DFT results

LAK ΔSCF on r2SCAN geometries run on low-density a-InGaZnO4 model with ρ = 5.24 g·cm⁻³, Zn atom (neighbours O at 1.91, 2.00 and 2.14 Å; H at 1.81 Å; nearest metal Ga at 2.83 Å; 1.81 Å from the defect) at an O vacancy holding one H (charge +1; as H on metal; the missing O was bonded to 1 In, 1 Ga and 1 Zn; nearest metals Zn at 1.9 Å, In at 2.2 Å, Zn at 2.7 Å, Ga at 2.9 Å and In at 3.2 Å) (remark: not checked against measurements; a learned potential made the glass; without the cell's charged background, about 0.2 eV higher per unit of positive charge) finished: Zn 2p core-level binding energy shift relative to the Zn average in the defect-free film = 0.91 eV